- ScCuS2(11-20) slab in P3m1, #156, 3.7 Å film: DFT-PBE (remark: doubtful: it includes the strain energy of another functional's geometry) surface energy γ 0.41 J m-2
- CaGa(100) slab in Cmcm, #63, 3.9 Å film: DFT-PBEsol surface energy γ 0.74 J m-2
- FeAs2 in Pnnm, (010) surface, 12.0 Å film: DFT-PBEsol (remark: doubtful: it includes the strain energy of another functional's geometry) surface energy γ 1.64 J m-2
- HfNi2Si2(100) slab in I4/mmm, #139, 9.3 Å film: PET-OMat-S (machine-learned potential) surface energy γ 2.10 J m-2
- YSc2AlN4(11-20) slab in R3m, #160, 6.3 Å film: PET-MAD-S 1.6 (machine-learned potential) surface energy γ 2.21 J m-2
- ordered Zr0.5Ti0.5N(11-20) slab in P-6m2, #187, 6.2 Å film: PET-OMat-S (machine-learned potential) surface energy γ 2.02 J m-2
- NbNiSi(110) slab in F-43m, #216, 6.0 Å film: PET-OMat-S (machine-learned potential) surface energy γ 1.87 J m-2
- MnCoP(010) slab in Pnma, #62, 5.1 Å film: DFT-r2SCAN (remark: doubtful: it includes the strain energy of another functional's geometry) surface energy γ 2.21 J m-2
- ordered Hf0.5Zr0.5O2(010) slab in Pmmn, #59, 7.2 Å film: MACE-MPA-0 (machine-learned potential) surface energy γ 0.88 J m-2
- ordered CuIn0.5Al0.5O2(10-10) slab in P-3m1, #164, 8.0 Å film: MACE-MPA-0+D3(BJ) (machine-learned potential) surface energy γ 0.85 J m-2
- tantalum metal (Ta) in Im-3m, #229, (111) facet, 4.7 Å film: DFT (LDA) (remark: doubtful: it includes the strain energy of another functional's geometry) surface energy γ 3.07 J m-2; vs experiment: Ta (Im-3m): mean surface energy 2.5 J/m² (solid at melting point)
- GeSi4C in Imm2, (010) surface, 7.3 Å film: revPBE (remark: doubtful: it includes the strain energy of another functional's geometry) surface energy γ 1.20 J m-2
- Mg3Au(0001) slab in P63/mmc, #194, 8.5 Å film: DFT-PBEsol surface energy γ 0.94 J m-2
- MgGeN2 in R-3m, (11-20) surface, 8.9 Å film: DFT-PBE (remark: doubtful: it includes the strain energy of another functional's geometry) surface energy γ 1.87 J m-2
- zincblende magnesium selenide(110) slab, 4.2 Å film: DFT-PBEsol surface energy γ 0.44 J m-2
- ordered K0.8Na0.2Cl(001) slab in I4/m, #87, 12.3 Å film: PBE+D3 (remark: doubtful: it includes the strain energy of another functional's geometry) surface energy γ 0.23 J m-2
- InAlO3(11-20) slab in R3m, #160, 9.8 Å film: DFT-PBE surface energy γ 1.17 J m-2
- WCu(010) slab in Cmme, #67, 8.2 Å film: DFT-PBE (remark: doubtful: it includes the strain energy of another functional's geometry) surface energy γ 2.28 J m-2
- MnFeTe2(10-10) slab in P-3m1, #164, 10.8 Å film: SevenNet-l3i5 (machine-learned potential) surface energy γ 0.30 J m-2
- CsCl-type TiZn(110) slab, 6.6 Å film: WC (remark: doubtful: it includes the strain energy of another functional's geometry) surface energy γ 2.06 J m-2
- CsTaTe3(10-10) slab in P63/mmc, #194, 20.7 Å film: WC (remark: doubtful: it includes the strain energy of another functional's geometry) surface energy γ 0.15 J m-2
- Ta3WN4 in Imm2, (100) surface, 4.4 Å film: MACE-MPA-0 (machine-learned potential) surface energy γ 2.38 J m-2
- TiSi2-type titanium digermanide(001) slab, 6.5 Å film: DFT-r2SCAN surface energy γ 1.69 J m-2
- ordered Sn0.5Ge0.5Se0.5Te0.5(11-20) slab in R3m, #160, 4.2 Å film: DFT (LDA) surface energy γ 0.34 J m-2
- cubic SrF2 in Fm-3m, (111) surface, 6.6 Å film: DFT (LDA) (remark: doubtful: it includes the strain energy of another functional's geometry) surface energy γ 0.52 J m-2; vs experiment: surface energy 0.42 J/m² (single crystal, (111) face, cleavage)
- D022 VPt3(100) slab in I4/mmm, #139, 3.8 Å film: DFT-r2SCAN (remark: doubtful: it includes the strain energy of another functional's geometry) surface energy γ 2.29 J m-2
- W3Ge2Si4(010) slab in Fmm2, #42, 13.9 Å film: PET-OMAD-S (machine-learned potential) surface energy γ 1.84 J m-2
- HfTi2N3(110) slab in I4/mmm, #139, 8.7 Å film: DFT-PBE (remark: doubtful: it includes the strain energy of another functional's geometry) surface energy γ 1.32 J m-2
- Ta2NbN3 in Ima2, (010) surface, 13.4 Å film: DFT (LDA) surface energy γ 3.71 J m-2
- CePtSi2(001) slab in Cmcm, #63, 4.2 Å film: DFT-PBE surface energy γ 1.31 J m-2
- epsilon-Ti2N in P42/mnm, (001) surface, 4.5 Å film: DFT-PBE (remark: doubtful: it includes the strain energy of another functional's geometry) surface energy γ 2.62 J m-2
- Zn2AsBr(11-20) slab in R3m, #160, 4.0 Å film: PET-OMAD-S (machine-learned potential) surface energy γ 0.19 J m-2